DFT results

According to r2SCAN+rVV10, a short-circuited Ir(111)/Hf0.5Zr0.5O2(111)/Ir(111) capacitor with the film in the ferroelectric Pca2_1 phase (6 cation planes thick, ordered alloy, fcc Ir strained to fit the film, abrupt single-domain model, polarization counted from cubic fluorite, polarized from bottom to top, with one O vacancy just under cation plane 3 from the bottom (by its place in the cubic fluorite), on a site that is threefold in the bulk, one per 45 Å², neutral cell, planes counted from the interface that the polarization points away from) (remark: not checked against measurements) has a defect-induced band shift relative to the Fermi level in cation plane 1 of -0.24 eV, a defect-induced band shift relative to the Fermi level in cation plane 2 of -0.52 eV, a defect-induced band shift relative to the Fermi level in cation plane 3 of -0.95 eV, a defect-induced band shift relative to the Fermi level in cation plane 4 of -0.63 eV, a defect-induced band shift relative to the Fermi level in cation plane 5 of -0.38 eV and a defect-induced band shift relative to the Fermi level in cation plane 6 of -0.12 eV.
According to r2SCAN+rVV10, an MFM capacitor at V = 0 (film: Pca21 ZrO2 (111), both electrodes: Ru (0001)) (6 cation planes thick, hcp Ru strained to fit the film, abrupt single-domain model, polarization counted from cubic fluorite, polarized from bottom to top, with one O vacancy just under cation plane 6 from the bottom (by its place in the cubic fluorite), on a site that is threefold in the bulk, one per 46 Å², neutral cell, planes counted from the interface that the polarization points away from) (remark: not checked against measurements) has a defect-induced band shift relative to the Fermi level in cation plane 1 of -0.07 eV, a defect-induced band shift relative to the Fermi level in cation plane 2 of -0.20 eV, a defect-induced band shift relative to the Fermi level in cation plane 3 of -0.33 eV, a defect-induced band shift relative to the Fermi level in cation plane 4 of -0.41 eV, a defect-induced band shift relative to the Fermi level in cation plane 5 of -0.50 eV and a defect-induced band shift relative to the Fermi level in cation plane 6 of 0.09 eV.